an optimally tuned hybrid (PBE-based, with a spin-orbit correction) run on Cu2Na4SbP (space group Amm2) finished: min. direct gap minus E_g (optimally tuned hybrid DFT) = 0.14 eV
an optimally tuned hybrid (PBE-based, with a spin-orbit correction) run on B4AsP3 (space group I-42m) finished: min. direct gap minus E_g (optimally tuned hybrid DFT) = 0.16 eV
an optimally tuned hybrid (PBE-based, with a spin-orbit correction) run on HfPb2O4 (space group P4_2/mbc) finished: min. direct gap minus E_g (optimally tuned hybrid DFT) = 0.05 eV
an optimally tuned hybrid (PBE-based, with a spin-orbit correction) run on ZnAgLiGeO4 (space group Pc) finished: min. direct gap minus E_g (optimally tuned hybrid DFT) = 0.42 eV
an optimally tuned hybrid (PBE-based, with a spin-orbit correction) run on Cd5HgTe2Se4 (space group C2) finished: min. direct gap minus E_g (optimally tuned hybrid DFT) = 0.00 eV
an optimally tuned hybrid (PBE-based, with a spin-orbit correction) run on ordered Ge0.25Si0.75O2 (space group P3_221) finished: min. direct gap minus E_g (optimally tuned hybrid DFT) = 0.06 eV
an optimally tuned hybrid (PBE-based, with a spin-orbit correction) run on chalcopyrite SnBeP2 finished: min. direct gap minus E_g (optimally tuned hybrid DFT) = 0.13 eV
an optimally tuned hybrid (PBE-based, with a spin-orbit correction) run on thortveitite-type zinc pyrovanadate finished: min. direct gap minus E_g (optimally tuned hybrid DFT) = 0.23 eV